[PW91] FeB-type TiSi (space group Pnma), (010) surface, 5.5 Å film (remark: doubtful: it includes the strain energy of another functional's geometry): surface energy = 1.9 J/m²
[DFT (PBE)] V4Co4Sn3Si (space group P-43m, no. 215): birefringence (extraordinary less ordinary index) = 0.000
[r2SCAN meta-GGA] In2AlAsSb2 (space group P3m1), Sn substituting for Sb (next to 1 Al and 3 In), 1 in 8: lattice constant a = 4.402 Å, lattice constant c = 11.03 Å, mean distance from the doped site to its 4 nearest neighbours = 2.725 Å, change in volume per atom = -0.281 %
[MS2] Hf3Ge2 (space group P4/mbm, no. 127): density of states within about 0.2 eV of the Fermi level = 0.667 states/eV per atom
[DFT (PBEsol)] Ga3SbS4 (space group I4/mmm), (100) surface, 10.8 Å film: work function = 4.1 eV
[DFT (PBEsol)] HgCdSTe (space group P3m1): calculated band gap = 0.0 eV
[PBEsol+U] BaPb2Ti3O9 (space group P3m1, no. 156) (remark: doubtful: it includes the strain energy of another functional's geometry): energy of mixing from BaTiO3 and PbTiO3 in the R3m structure = -0.738 meV/atom
[r2SCAN meta-GGA] HfZrSe2Te2 (space group P2/m, no. 10), two-dimensional structure, 1L: calculated band gap = 0.0 eV
[MACE-MPA-0+D3(BJ) (machine-learned potential)] MgZn2O3 (space group P21, no. 4), neutral Mg vacancy, 24 atoms per supercell, pure elements as reference: formation energy = 7.6 eV
[DFT (PBEsol)] Na3LiF4 (space group Pm-3m, no. 221): calculated band gap = 6.5 eV
[DFT (PBE)] Ni (space group Fm-3m, no. 225), (111)-oriented surface, slab thickness = 10.0 Å: work function = 5.1 eV; vs experiment: work function = 5.35 eV (fcc, single crystal, (111) face, photoemission)
[DFT (PBEsol)] SnSi3O8 (space group C2/m, no. 12), neutral Si vacancy (site 2 of 2), 48 atoms per supercell, pure elements as reference: formation energy = 13.9 eV
[PET-MAD-S 1.6 (machine-learned potential)] YTh3N4 (space group Pm-3m, no. 221): volume = 16 Å³ per atom
[PBE+D3(BJ)] W2S3Te (space group R3m), Ga substituting for W (next to 3 S and 3 Te), 1 in 8 (remark: doubtful): net spin moment of the cell = 0.402 μB, largest spin moment on one atom = 0.139 μB
[DFT-LDA] HfTi4N5 (space group C2/m, no. 12), neutral Ti vacancy (site 2 of 2), 30 atoms per supercell, pure elements as reference (remark: doubtful: it includes the strain energy of another functional's geometry): formation energy = 3.8 eV
[DFT (PBE)] TiTaRe2 (space group Fm-3m), neutral Ti vacancy, 32-atom cell, from the pure elements: formation energy = 5.6 eV